Within ωB97M-V//ωB97X-D3(BJ), gaseous PdCp(NH2) (name: amido(cyclopentadienyl)palladium) is found to have a palladium 4d content of the orbital containing the added electron in the rearranged negative ion of 52 %, a nitrogen 2p content of the orbital containing the added electron in the rearranged negative ion of 27 %, a carbon 2p content of the orbital containing the added electron in the rearranged negative ion of 12 %, a palladium 5s content of the orbital containing the added electron in the rearranged negative ion of 4 %, a residual weight of the rearranged anion's excess-electron orbital after projection onto the occupied free-atom shells of 5 % and a root-mean-square radius of the orbital occupied by the excess electron in the rearranged anion of 1.8 Å.

A Sb-for-Si substitution (Sb_Si) in zinc-blende GeSi (space group F4̄3m, No. 216) (with the pure elements as reservoirs) was studied in rev-vdW-DF2 with HSE06 band edges (remark: not checked against measurements), where its defect formation energy at mid-gap equals 0.87 eV and its stable charge state q at midgap EF equals 1 e.

The reaction Sc* + 3 F* + 3 Al(CH3)3(g) → Sc vacancy + Sc(CH3)3(g) + 3 AlF(CH3)2(g) at a top Sc atom (originally bonded to 6 F) on sixfold-coordinated site on ScF₃(100) (1.62 nm² cell) was studied in rev-vdW-DF2//r2SCAN+rVV10 (remark: r2SCAN+rVV10 missed its lab check on which materials etch; includes a rearrangement of the surface; the vacancy's form may be peculiar to r2SCAN+rVV10), where its overall reaction energy per atom removed equals 6.04 eV.

Within r2SCAN on r2SCAN+rVV10 geometries, a surface Mo atom (bonded to O and 10 Mo, and to C and Zn of the adsorbate; 1.0 Å below the adsorbate-free surface's top heavy atom) beside intact adsorbed ZnEt2 on Mo(110) surface with a 1/2 ML (2×1) oxygen overlayer in threefold sites (coverage 0.89 per nm²) (remark: at best metastable, as a reacted form is lower) is found to have a ground-state Bader charge of Mo of 0.53 e and a Bader charge of Mo with the core hole (hole charge included) of 0.08 e.

The reaction HfCp(NMe2)3 → C11H22HfN3* + H* (by C-H scission; HfCp(NMe2)3 = (cyclopentadienyl)tris(dimethylamido)hafnium) at a full inhibitor layer of diethyl sulfide (bound by Et2S → C2H5S* + C2H5*; 2.5 per nm²), less one molecule per cell, on bare Ru(0001) slab (1.57 nm² cell, gas at 10 Pa) was studied in transition-state theory on r2SCAN+rVV10 (remark: not checked against measurements; with estimated vibrations), where its Arrhenius Ea of the reaction from the adsorbed state at 250 °C equals 0.62 eV, its lg(A/s⁻¹) for the forward reaction of the adsorbed reactant, T = 250 °C equals 13.1, its log k (base 10, k in s⁻¹) for the surface reaction from the adsorbed state at 250 °C equals 7.1, its lg(k_rev/s⁻¹), T = 250 °C equals 5.6 and its log10 of the reactive sticking probability at 250 °C equals 0.0.

Within harmonic transition-state theory on RPBE//rev-vdW-DF2, the elementary step *EtCp → *cyclo[C(CHCH₃)CHCHCHCH] + *H over Ir(211) (remark: the barrier may be too low, as DFT didn't follow the whole path) is found to have a log10(kf/s⁻¹) at 200 °C of 9.1, a log10(kf/s⁻¹) at 300 °C of 9.8, a log10(kf/s⁻¹) at 400 °C of 10.2 and a log10 of the backward rate constant in site⁻¹ s⁻¹ at 300 °C and unit coverages of 6.9.

Lu-doped layered hexagonal Ga₀.₇₅Sc₀.₂₅N (2.08% of cation sites, layers held flat) (stress-free, one quasi-random Ga35Sc12LuN48 cell) was studied in GGA-PBEsol (remark: not checked against measurements), where its unit-cell dimension a equals 3.430 Å and its unit-cell dimension along the c axis equals 4.568 Å.

Within HSE06 on r2SCAN geometries, a Zn atom (bonded to 4 O at 1.94 to 2.04 Å) in amorphous In-Ga-Zn-O (In:Ga:Zn = 2:1:2) (defect-free, quenched sample 4) (remark: such values missed their lab check; a learned potential made the glass) is found to have an electric quadrupole interaction constant C_Q(⁶⁷Zn) of -17.4 MHz.

Within transition-state theory on ωB97M-V//r2SCAN+rVV10, the reaction O-H* + HfCp2Cl2 → O-Hf(C5H5)2Cl* + HCl (HfCp2Cl2 = dichlorobis(cyclopentadienyl)hafnium) on methylated amorphous SiO2 (a model of SiOCH), with 2.8 Si-CH3 and 1.4 OH per nm² (1.45 nm² cell, gas at 10 Pa) (remark: r2SCAN+rVV10 missed its lab check on sticking probabilities; one patch of a glass that a learned potential made; the slab may have a lower form) is found to have a log10 of the net rate per site in s⁻¹ at 150 °C, for this reaction in the absence of competing ones of 0.7, a log10 of the net rate per site in s⁻¹ at 250 °C, for this reaction in the absence of competing ones of 0.1, a log10 of the net rate per site in s⁻¹ at 350 °C, for this reaction in the absence of competing ones of -0.4 and a log10 of the net rate per site in s⁻¹ at 450 °C, for this reaction in the absence of competing ones of -0.7.

one Sb atom on free-standing pristine monolayer GaSe was studied in HSE06+rVV10 on r2SCAN+rVV10 geometries (remark: the same calculation in r2SCAN+rVV10 missed its lab check), where its Eb at the lowest-energy site, relative to the free atom (positive = bound) equals 0.25 eV and its transition-state energy for penetration relative to the free atom equals 0.80 eV.

Within transition-state theory on rev-vdW-DF2//r2SCAN+rVV10, WF6 adsorbed on a full inhibitor layer of aniline (bound by aniline → C6H6N* + ½ H2; 4.5 per nm²), less one molecule per cell, on clean (100) surface of TiN (1.78 nm² cell, gas at 10 Pa) (remark: not checked against measurements; it binds more strongly between the inhibitors; the adsorbed precursor is ionized, so this holds only at about one per cell; with estimated vibrations) is found to have a log10 of the equilibrium site occupancy (fraction of sites) by the intact molecule at 400 °C, neglecting reactions of -7.9.

Within r2SCAN+rVV10, monoclinic (P21/c) ZrO2 with Y on 6.25% of the cation sites and Ta on 6.25% of the cation sites (clamped to the polar phase's (001) plane at -2% biaxial strain, in its own lowest orientation, one quasi-random Zr28Y2Ta2O64 cell) is found to have an average transverse effective charge Z*T of Y of 4.01 e, an average transverse effective charge Z*T of Zr of 5.32 e, an average transverse effective charge Z*T of Ta of 6.33 e and an average transverse effective charge Z*T of O of -2.65 e.

Within HSE06 ΔSCF on r2SCAN+rVV10 geometries, a surface Si atom (bonded to H and 2 Si, and to C of the adsorbate; 1.5 Å below the adsorbate-free surface's top heavy atom) beside reacted hexafluorobutadiene (split into C4F5 (on Si) and F (on Si)) on Si(100)-(2×1), with one OH and one H on each dimer, and every OH on the same side of the row (coverage 0.85 per nm²) (remark: its lab check passed, but had no case like this; other products may be lower) is found to have a Si 2p3/2 BE (vs. E_vac of the adsorbate-free surface, one-point calibration to experiment) of 104.32 eV and a XPS chemical shift of Si 2p3/2 from the substrate component of 0.63 eV.

the gas-phase ion-pair formation e⁻ + AlH(OH)2 → Al(OH)2⁺ + H⁻ + e⁻ was studied in ωB97M-V//ωB97X-D3(BJ) (remark: not checked against measurements; a structure keeps a stray imaginary mode), where its 0 K thermochemical threshold energy equals 10.11 eV.

the elementary step CH₃NH₂* → CH₃* + NH₂* over (Ni,Si)-terminated NiSi(010) indexed with b < a < c was studied in RPBE//rev-vdW-DF2, where its reaction barrier measured from the adsorbed reactant equals 2.00 eV and its Ea,app (from the gas-phase reactant) equals 1.25 eV.

the reaction 4 CoAl(s) + CoH(PF3)4(g) → 4 AlF3(s) + Co2P(s) + 3 CoP(s) + 1/2 H2(g) was studied in rev-vdW-DF2 (remark: this method missed its lab check, putting depositions too far uphill), where its reaction energy (electronic) equals -19.78 eV, its reaction free energy ΔG(T = 200 °C, pi = 1 bar for each gas) equals -18.53 eV, its reaction free energy ΔG(T = 300 °C, pi = 1 bar for each gas) equals -18.26 eV and its reaction free energy ΔG(T = 400 °C, pi = 1 bar for each gas) equals -18.00 eV.